Calculated properties

[r²SCAN+rVV10] substrate-free HfO2 film 6 cation layers thick, cut parallel to the (-111) plane of the monoclinic P21/c crystal, bare, doped with 1 La for Hf and 1 interstitial H per 44 Å² cell, dopants in the middle layers (remark: not checked against measurements): ECN_av(La) = 6.7, mean distance from La to its bonded neighbours = 2.358 Å, ⟨q_Bader⟩ of La = 2.14 e, distance between the closest pair of La and H atoms = 3.83 Å, average change in bond vectors far from the dopants = 0.03 Å